Calculated properties

magnesium protactinium plutonium oxide (MgPaPuO6) (P-31c) was studied in r²SCAN, where its calculated minimum direct band gap equals 1.26 eV and its calculated energy gap including spin-orbit interaction equals 1.16 eV.

sodium silver cadmium chloride (Na2AgCdCl5) (Cmc21) was studied in HSE, where its calculated minimum direct band gap equals 4.20 eV and its calculated energy gap including spin-orbit interaction equals 3.97 eV.

Within r2SCAN+rVV10, potassium thallium silver chloride (K3Tl2AgCl6) (C2/m) is found to have a calculated minimum direct band gap of 3.90 eV and a calculated energy gap including spin-orbit interaction of 3.69 eV.

Within HSE, Ce2H2IP (P-3m1) is found to have a calculated minimum direct band gap of 1.74 eV.

Within HSE, K2S2TeZr (Cmcm) is found to have a calculated minimum direct band gap of 1.68 eV, a calculated energy gap including spin-orbit interaction of 1.64 eV and a calculated direct band gap with SOC of 1.64 eV.

Within HSE, FrNdO8S2 (P-3) (remark: 4f levels left out) is found to have a calculated minimum direct band gap of 7.13 eV, a calculated energy gap including spin-orbit interaction of 7.07 eV and a calculated direct band gap with SOC of 7.07 eV.

Within HSE, BaPdUO6 (P-31c) is found to have a calculated minimum direct band gap of 2.97 eV, a calculated energy gap including spin-orbit interaction of 2.76 eV and a calculated direct band gap with SOC of 2.76 eV.

AsBaO6Pt (P312) was studied in HSE, where its calculated minimum direct band gap equals 0.97 eV.

Within HSE, AsIrTe (P213) is found to have a calculated minimum direct band gap of 2.01 eV, a calculated energy gap including spin-orbit interaction of 1.43 eV and a calculated direct band gap with SOC of 1.95 eV.

gamma-Ge3N4 (Fd-3m) was studied in HSE, where its calculated minimum direct band gap equals 3.49 eV and its calculated energy gap including spin-orbit interaction equals 3.42 eV.

silver zinc iron fluoride (AgZnFeF6) (P-31c) was studied in HSE, where its calculated minimum direct band gap equals 3.32 eV.

Within HSE, perovskite CoF3Tl is found to have a calculated minimum direct band gap of 4.76 eV and a calculated energy gap including spin-orbit interaction of 4.74 eV.